Calculated properties

gas-phase reaction CH3Br → CH2Br + H by CCSD(T)//PBE0-D3(BJ) → bond dissociation enthalpy at 298 K 420.3 kJ/mol
gas-phase reaction Sn(nBu)Cl3 → SnCl3 + nBu by r2SCAN-D4//PBE0-D3(BJ) → bond dissociation enthalpy at 298 K 247.3 kJ/mol
gas-phase reaction SeHPh → SeH + Ph by ωB97M-V//PBE0-D3(BJ) (remark: not checked against measurements) → bond dissociation enthalpy at 298 K 308.9 kJ/mol, Gibbs energy of reaction at 298 K and 1 bar 265 kJ/mol, Gibbs energy of reaction at 500 K and 1 bar 235 kJ/mol, Gibbs energy of reaction at 700 K and 1 bar 205 kJ/mol
gas-phase reaction GaH2(OH) → GaH(OH) + H by CCSD(T)//PBE0-D3(BJ) (remark: not checked against measurements) → bond dissociation enthalpy at 298 K 336.4 kJ/mol
gas-phase reaction AlBr3(NCMe) → AlBr3 + MeCN, NCMe: acetonitrile by ωB97M(2)//PBE0-D3(BJ) (remark: this method missed its lab check) → bond dissociation enthalpy at 298 K 112.7 kJ/mol
gas-phase reaction GeMe3(NC4H8) → GeMe3 + NC4H8, NC4H8: pyrrolidino by ωB97M(2)//PBE0-D3(BJ) (remark: not checked against measurements) → bond dissociation enthalpy at 298 K 322.4 kJ/mol
gas-phase reaction TiF4(NH3) → TiF4 + NH3 by PBE0-D3(BJ) (remark: not checked against measurements) → bond dissociation enthalpy at 298 K 72.0 kJ/mol, reaction entropy at 298 K and 1 bar 128 J/(mol K)
the gas-phase reaction BiMe2(nPr) → BiMe2 + nPr by PBE0-D3(BJ) (remark: not checked against measurements) → bond dissociation enthalpy at 298 K 196.3 kJ/mol, reaction entropy at 298 K and 1 bar 181 J/(mol K)
gas-phase reaction SiCl3(SH) → SiCl3 + SH by r2SCAN-D4//PBE0-D3(BJ) (remark: not checked against measurements) → bond dissociation enthalpy at 298 K 354.8 kJ/mol
gas-phase reaction CI4 → CI3 + I by ωB97M(2)//PBE0-D3(BJ) → bond dissociation enthalpy at 298 K 162.1 kJ/mol
gas-phase reaction Hf(NH2)4 → Hf(NH2)3 + NH2 by ωB97M(2)//PBE0-D3(BJ) (remark: not checked against measurements) → bond dissociation enthalpy at 298 K 443.8 kJ/mol
gas-phase reaction SiCl(NH2)3 → Si(NH2)3 + Cl by ωB97M-V//PBE0-D3(BJ) → bond dissociation enthalpy at 298 K 507.7 kJ/mol, Gibbs energy of reaction at 298 K and 1 bar 465 kJ/mol, Gibbs energy of reaction at 500 K and 1 bar 436 kJ/mol, Gibbs energy of reaction at 700 K and 1 bar 408 kJ/mol